Simulation summary

carborundum (F4̄3m), Frank partial at the edge of an interstitial-type faulted loop, partial with b = 1/3⟨111⟩ bounding a (111) stacking fault, ξ ∥ ⟨110⟩, lowest-energy core of those found, dipole supercell with cores 15 Å apart; r2SCAN (remark: not checked against measurements); minimum relative change in atomic Voronoi volume at the Si core, relative to bulk -11.5 %; maximum change in atomic Voronoi volume relative to bulk at the Si core 17.6 %
aluminium nitride (P6₃mc), 30° Shockley partial dislocation on the basal plane, Burgers vector 1/3⟨1-100⟩, line along ⟨11-20⟩, glide plane (0001), core structure: Al core: glide set, with its core atoms paired along the line; N core: glide set, unreconstructed, dipole array with cores 14 Å apart; r2SCAN (remark: not checked against measurements); minimum relative change in atomic Voronoi volume at the N core, relative to bulk -3.7 %; maximum change in atomic Voronoi volume relative to bulk at the N core 16.8 %
boron nitride (F4̄3m), Frank partial at the edge of an interstitial-type faulted loop, partial with b = 1/3⟨111⟩ bounding a (111) stacking fault, ξ ∥ ⟨110⟩, lowest-energy core of those found, dipole supercell with cores 12 Å apart; r2SCAN (remark: not checked against measurements); minimum relative change in atomic Voronoi volume at the B core, relative to bulk -12.8 %; maximum change in atomic Voronoi volume relative to bulk at the B core 23.6 %
elemental iron (Im3̄m), 1/2⟨111⟩ dislocation of edge character, b ∥ ⟨111⟩ with b = 1/2⟨111⟩, ξ ∥ ⟨112⟩, (110) glide plane, periodic array of dipoles with cores spaced 22 Å; RPBE (remark: not checked against measurements); minimum Voronoi atomic volume deviation from the bulk value in the core region -4.0 %; most positive relative deviation of a core atom's Voronoi cell volume from its bulk value 16.0 %; dislocation core width of the edge component, 25–75% disregistry 5.6 angstrom
elemental tantalum (Im3̄m), edge dislocation with a ⟨100⟩ Burgers vector, Burgers vector b = ⟨100⟩, line direction ξ = ⟨011⟩, glide on (011), dipole supercell, d_core–core = 23 Å; PBEsol (remark: not checked against measurements); minimum Voronoi atomic volume deviation from the bulk value in the core region -10.0 %; most positive relative deviation of a core atom's Voronoi cell volume from its bulk value 23.5 %
InN (P63mc), basal 90° Shockley partial, Burgers vector 1/3⟨1-100⟩, line along ⟨11-20⟩, glide plane (0001), core structure: glide set, with the double-period reconstruction, dipole array with cores 17 Å apart; r2SCAN (remark: not checked against measurements); minimum relative change in atomic Voronoi volume at the N core, relative to bulk -14.1 %; maximum change in atomic Voronoi volume relative to bulk at the N core 7.4 %
cadmium(II) telluride (F4̄3m), Lomer dislocation, b = 1/2⟨110⟩, line direction ⟨110⟩, slip plane (001), lowest-energy core found, periodic dislocation dipole, core separation 23 Å; r2SCAN (remark: not checked against measurements; the crystal between the cell's cores is strongly sheared); minimum relative change in atomic Voronoi volume at the Te core, relative to bulk -7.5 %; maximum change in atomic Voronoi volume relative to bulk at the Te core 16.4 %
germanium (Fd3̄m), vacancy-type Frank partial dislocation, partial with b = 1/3⟨111⟩ bounding a (111) stacking fault, ξ ∥ ⟨110⟩, lowest-energy core of those found, dipole supercell with cores 16 Å apart; r2SCAN (remark: not checked against measurements); minimum Voronoi atomic volume deviation from the bulk value in the core region -7.2 %; most positive relative deviation of a core atom's Voronoi cell volume from its bulk value 18.4 %
Rh (Fm-3m), 1/2⟨110⟩ edge dislocation, Burgers vector 1/2⟨110⟩, line along ⟨112⟩, glide plane (111), dipole array with cores 24 Å apart; PBEsol (remark: not checked against measurements); minimum Voronoi atomic volume deviation from the bulk value in the core region -3.2 %; most positive relative deviation of a core atom's Voronoi cell volume from its bulk value 7.6 %; dislocation core width of the edge component, 25–75% disregistry 10.4 angstrom
gallium monoarsenide (F4̄3m), Frank partial at the edge of an interstitial-type faulted loop, Burgers vector 1/3⟨111⟩, line along ⟨110⟩, fault plane (111), core structure: 5/7 ring, with every atom fourfold, dipole array with cores 20 Å apart; r2SCAN (remark: not checked against measurements); minimum relative change in atomic Voronoi volume at the As core, relative to bulk -11.0 %; maximum change in atomic Voronoi volume relative to bulk at the As core 10.3 %
aluminium arsenide (F4̄3m), Frank partial at the edge of an interstitial-type faulted loop, partial with b = 1/3⟨111⟩ bounding a (111) stacking fault, ξ ∥ ⟨110⟩, lowest-energy core of those found, dipole supercell with cores 19 Å apart; r2SCAN (remark: not checked against measurements); minimum relative change in atomic Voronoi volume at the As core, relative to bulk -11.6 %; maximum change in atomic Voronoi volume relative to bulk at the As core 11.8 %
molybdenum (Im3̄m), edge dislocation with a ⟨100⟩ Burgers vector, Burgers vector b = ⟨100⟩, line direction ξ = ⟨011⟩, glide on (011), dipole supercell, d_core–core = 20 Å; PBEsol (remark: not checked against measurements); minimum Voronoi atomic volume deviation from the bulk value in the core region -6.2 %; most positive relative deviation of a core atom's Voronoi cell volume from its bulk value 23.7 %